Calculated properties

TASK gives near-interfacial V_O defect containing 2 added H atoms, a-HfO2 on a-In2O3 (0.0 Å into the amorphous HfO2 from interface 1) (remark: one site in one model; shallow levels aren't counted; the passivant doesn't stay bonded at the defect; a nearby site is lower; a lower state of another sort isn't counted; its depth differs with its charge) a lowest-formation-energy charge state with the Fermi level at the valence band edge of amorphous In2O3 of 4 e and an equilibrium defect charge in the n-type limit, E_F = E_C of amorphous In2O3 of 2 e.